Simulation summary

a two-dimensional TiOBr₂ monolayer with the NbOI₂-type lattice (structure relaxed starting from a polar configuration) was studied in HSE06 on r2SCAN+rVV10 geometries (remark: not checked against measurements), where its in-plane component of the 2D polarization equals 193 pC/m and its Z_eff per metal atom over its polar displacement equals 8.9 e.